Simulation summary

A surface Mg atom (bonded to 4 O, and to F of the adsorbate; level with the adsorbate-free surface's top heavy atom; one of 3 alike) beside reacted XeF2 (split into Xe (with no bond to the surface) and 2 × F (on Mg)) on MgO(100) (clean surface) (coverage 0.71 × 10¹⁴ cm⁻²) was studied in PBEsol ΔSCF on r2SCAN+rVV10 geometries (remark: its lab check passed, but had no case like this; other products may be lower), where its ΔBE(Mg 2p3/2) vs. the substrate peak equals 1.09 eV.